DFT results

At the PET-OMat-S (machine-learned potential) level, Al4As3P (P3m1) (remark: without LO-TO splitting) shows a top optical phonon of 423 cm⁻¹.
According to r²SCAN, mercury incorporated on the zinc sublattice (HgZn) in O4Y2Zn (C2/m) (site fraction 1/4) has a computed widest gap near the Fermi level of 3.147 eV and a computed gap between filled and empty levels of 3.147 eV.